Simulation summary

According to r2SCAN+rVV10, the band of the rock of CH3 bonded to C (mixed with the C-C stretch of CH3 bonded to C; rock of CH3 bonded to N; the 2nd highest in wavenumber of 4 such; 5 modes per cell) at the reacting site after the step Hf(NEtMe)4 → Hf(NEtMe)3* + NEtMe* on bare Si(100), with buckled dimers (p(2×2)) (1.2 nm² cell) (remark: the product may have lower forms) has a harmonic wavenumber of the band's lowest mode of 1068 cm-1, a harmonic wavenumber of the band's highest mode of 1102 cm-1, a harmonic wavenumber (as seen by a field normal to the surface) of 1071 cm-1 and a harmonic wavenumber (as seen by a field parallel to the surface) of 1091 cm-1.

According to r2SCAN+rVV10, the band of the N-C stretch of CH3 bonded to N (mixed with the C-C stretch of CH3 bonded to C; the lower in wavenumber of 2 such; 2 modes per cell) at the reacting site before the step O-H* + O-Hf(NEtMe)3* → (O)2Hf(NEtMe)2* + HNEtMe (earlier: Hf(NEtMe)4 binds at O-H and loses NEtMe as HNEtMe) on a-SiO<sub>2</sub> (4.1 OH/nm²) (lateral cell size 1.5 nm²) (remark: such values missed their lab check in r2SCAN+rVV10; one small patch, and a learned potential made the glass) has a harmonic wavenumber of the band's lowest mode of 1005 cm-1, a harmonic wavenumber of the band's highest mode of 1027 cm-1, a harmonic wavenumber (as seen by a field normal to the surface) of 1025 cm-1 and a harmonic wavenumber (as seen by a field parallel to the surface) of 1006 cm-1.